1. monoclinic Ni1 S4 V2 (space group C2/m, No. 12): DFT (PBE) minimum distance from V to its nearest neighbors 2.301 Å, d_max from V to its first coordination shell 2.860 Å
2. monoclinic C2 N2 Ti3 V1 (space group Cm, No. 8): DFT (PBEsol) minimum distance from V to its nearest neighbors 2.037 Å, d_max from V to its first coordination shell 2.137 Å
3. monoclinic O10 Ta3 V1 (space group Pm, No. 6): DFT (r2SCAN) minimum distance from V to its nearest neighbors 1.604 Å, d_max from V to its first coordination shell 1.749 Å
4. monoclinic Mg1 O6 V2 (space group C2/m, No. 12): DFT (PBEsol) minimum distance from V to its nearest neighbors 1.635 Å, d_max from V to its first coordination shell 2.055 Å